{"compound": "α-cristobalite SiO2 (101) with silanol number α_OH = 4.9 nm⁻² (single silanols)", "system": "O atom (bonded to C and Al) of intact adsorbed Al(OEt)3, adsorption density 0.61 nm⁻²", "method": "PBEsol ΔSCF on r2SCAN+rVV10 geometries", "remark": "not checked against measurements", "core-level O 1s binding-energy shift (relative to O bonded to C and Al in gaseous Al(OEt)3) [eV]": -0.66}
{"compound": "monoclinic zirconium(IV) oxide", "space_group": "P21/c", "system": "pair made of substitutional niobium on the zirconium site and interstitial oxygen (Nb(Zr)–O(i)), charge -1, atom: O with 1 Nb at 2.01 Å, 2 Zr at 2.18 to 2.25 Å and 5 O at 2.30 to 2.59 Å, part of the defect", "method": "r2SCAN ΔSCF", "remark": "such values missed their lab check", "ΔE_B(O 1s) relative to the perfect-crystal O site average [eV]": -0.84, "initial-state contribution to the O 1s core-level shift relative to the average over O sites in the perfect crystal [eV]": -0.50, "final-state contribution to the O 1s core-level shift relative to the average over O sites in the perfect crystal [eV]": -0.34}
{"compound": "gallium zinc oxide (amorphous, 1 Ga per 1 Zn)", "system": "O atom (neighbours Ga at 1.82 Å (which has 4 O), Ga at 1.84 Å (4 O), Zn at 2.01 Å (4 O); 2.84 Å from the defect) at an O vacancy holding one H (charge +1; as H on metal; the missing O was bonded to 2 Ga and 1 Zn; nearest metals Ga at 1.8 Å, Zn at 2.0 Å, Ga at 2.8 Å, Ga at 3.5 Å and Ga at 3.6 Å)", "method": "LAK ΔSCF on r2SCAN geometries", "remark": "not checked against measurements; a learned potential made the glass; without the cell's charged background, about 0.2 eV higher per unit of positive charge", "O 1s XPS binding energy shift vs. the mean over O atoms in the defect-free film [eV]": 0.30}
{"compound": "bare h-La2O3(0001)", "system": "surface O atom (bonded to O and 3 La; 1.4 Å below the adsorbate-free surface's top heavy atom) beside reacted ClF3 (split into ClF (on La) and 2 × F (on La)), adsorption density 0.83 nm⁻²", "method": "HSE06 ΔSCF on r2SCAN+rVV10 geometries", "remark": "its lab check passed, but had no case like this; the substrate's O line converged slowly; other products may be lower; a little less sure, as it converged slowly", "O 1s BE shift from the substrate signal [eV]": 3.16}
{"compound": "amorphous ZrO2 sandwiched between two Pt(111) electrodes", "system": "O atom (bonded to 3 Zr at 2.15 to 2.46 Å and 1 Pt at 2.16 Å; 2.2 Å into the amorphous ZrO2 from the electrode's outer plane) in a stack", "method": "PBEsol ΔSCF on r2SCAN geometries", "remark": "atoms' shifts narrowly missed their lab check; one small model of the interface; the shift's zero is unsure by a few tenths of an eV", "O 1s XPS chemical shift referenced to the average binding energy of amorphous ZrO2 sites 3 to 5.5 Å from the metal [eV]": 0.40, "O 1s BE shift excluding final-state screening, referenced to the mean line of the amorphous ZrO2 region 3 to 5.5 Å from the metal [eV]": 1.02, "final-state contribution to the O 1s core-level shift relative to the mean line in amorphous ZrO2 3 to 5.5 Å from the metal [eV]": -0.62}
{"compound": "In-Ga-Zn oxide (amorphous, 2:3:1 metal atomic ratio)", "system": "O atom (neighbours Ga at 1.82 Å (which has 5 O), Ga at 1.86 Å (5 O), In at 2.07 Å (5 O); 3.01 Å from the defect) at an O vacancy (charge 0; the missing O was bonded to 1 In and 2 Ga; nearest metals Ga at 1.6 Å, Ga at 1.6 Å, In at 2.3 Å, Ga at 3.5 Å and Ga at 3.8 Å)", "method": "r2SCAN ΔSCF", "remark": "not checked against measurements; a learned potential made the glass", "O 1s XPS binding energy shift vs. the mean over O atoms in the defect-free film [eV]": -0.32}
{"compound": "Al2O3/Si(001) stack", "system": "O atom (bonded to 3 Al at 1.73 to 2.03 Å; 3.3 Å from the defect's centre; 2.5 Å into the amorphous Al2O3 from the interface) at a Si dangling bond (backed by two Si and one O) (charge -1; 0.6 Å into the Si from the interface) in a stack", "method": "HSE06 ΔSCF", "remark": "atoms' shifts narrowly missed their lab check; one small model of the interface", "O 1s binding energy shift relative to the average inside the defect-free amorphous Al2O3 [eV]": -1.54}
{"compound": "monoclinic HfO2(010) between TiN(001) electrodes", "system": "O atom (bonded to 1 Si at 1.61 Å and 1 Hf at 2.00 Å with an angle of 141°; bonded to the added Si; 4.1 Å into the monoclinic HfO2(010) from the electrode's outer plane) at Si on Hf's site (3.1 Å into the monoclinic HfO2(010) from the electrode's outer plane) in a stack", "method": "LAK ΔSCF on r2SCAN geometries", "remark": "atoms' shifts narrowly missed their lab check; one small model of the interface; the stack has a lower, rebuilt form; includes a wider rearrangement of the stack", "defect-induced shift in the O 1s binding energy of the same atom [eV]": 1.41}
{"compound": "gallium zinc oxide (amorphous, 5 Ga per 1 Zn)", "system": "O atom (neighbours Ga at 1.81 Å (which has 4 O), Ga at 1.88 Å (4 O), Ga at 1.88 Å (5 O)), non-defective cell, melt-quench realization 5", "method": "HSE06 ΔSCF on r2SCAN geometries", "remark": "not checked against measurements; a learned potential made the glass", "O 1s XPS binding energy shift vs. the mean over O atoms in the defect-free film [eV]": 0.18}
{"compound": "gaseous butanol (BuOH)", "system": "O atom (bonded to H and C), free molecule", "method": "CCSD(T) with a fixed core hole on r2SCAN+rVV10 geometries", "oxygen 1s core-electron binding energy shift (ΔCEBE) from O bonded to 2 H in gaseous H2O [eV]": -1.15}
{"compound": "amorphous SiO2 with a monoclinic HfO2(001) overlayer", "system": "O atom (bonded to 2 Si at 1.60 to 1.64 Å with an angle of 133°; 5.9 Å from the defect's centre; 2.5 Å into the amorphous SiO2 from the interface) at an O vacancy (charge 0; 3.4 Å into the amorphous SiO2 from the interface) in a stack", "method": "HSE06 ΔSCF", "remark": "atoms' shifts narrowly missed their lab check; one small model of the interface; includes this model's interface dipole", "O 1s core-level shift (CLS) referenced to the mean binding energy within the m-HfO2 in the absence of the defect [eV]": 1.42}
{"compound": "gallium zinc oxide (amorphous, 2 Ga per 1 Zn)", "system": "O atom (of a hydroxyl; neighbours Ga at 1.91 Å (which has 3 O), Zn at 1.98 Å (4 O); H at 0.966 Å; 0.97 Å from the defect) at interstitial H (charge -1; as a hydroxyl; nearest metals Zn at 2.3 Å, Ga at 2.5 Å, Ga at 3.1 Å, Zn at 3.4 Å and Ga at 3.4 Å)", "method": "r2SCAN ΔSCF", "remark": "a learned potential made the glass; metals trap two of the electrons; without the cell's charged background, about 0.2 eV higher per unit of positive charge", "O 1s XPS binding energy shift vs. the mean over O atoms in the defect-free film [eV]": 0.33}